Calculations on Hf on Y's site next to N on O's site in cubic Y2O3 (space group Ia-3) (charge +1, spin 1/2, on the Y site with 6 O at a mean 2.28 Å, about C1 symmetry, nucleus: Y with 5 O at 2.24 to 2.33 Å and 1 N at 2.40 Å, 2.4 Å from the atom with the most spin) with PBEsol on HSE06 geometries (remark: the isotropic part lacks core polarization) yield an isotropic hyperfine constant a of yttrium-89 of 4.92 MHz and an axial component b of the ⁸⁹Y hyperfine tensor (where A∥ = a + 2b) of -0.30 MHz.